Calculated properties

amorphous HfO2 with 6.7 OH groups/nm², surface Hf atom (bonded to 6 O and H, and to Si of the adsorbate; 1.6 Å below the adsorbate-free surface's top heavy atom) beside intact adsorbed SiH2, at a coverage of 0.84/nm² / r²SCAN ΔSCF on r²SCAN+rVV10 geometries (remark: its lab check passed, but had no case like this; one small patch, and a learned potential made the glass; its calibration, in a metal, may not carry over; at best metastable, as a reacted form is lower; a bond of the surface opens; less sure for a transition metal in a compound) / Hf 4f7/2 binding energy (referenced to the vacuum level of the adsorbate-free surface, calibrated to one measured line) 20.07 eV
the reaction CH3C(CH2)CH3* → CH3C(CH)CH3* + H* on Mo/Si-terminated tetragonal MoSi2(110) / harmonic transition-state theory on r²SCAN+rVV10//rev-vdW-DF2 (remark: the same calculation in rev-vdW-DF2 missed its lab check on barriers) / lg(k_fwd/s⁻¹) at 200 °C 7.3 / lg(k_fwd/s⁻¹) at 300 °C 8.4 / lg(k_fwd/s⁻¹) at 400 °C 9.2 / log10 of the site-normalized backward rate constant in s⁻¹ at unit coverages, 300 °C 9.0 / log10 of the reaction probability per gas-surface collision at 300 °C 0.0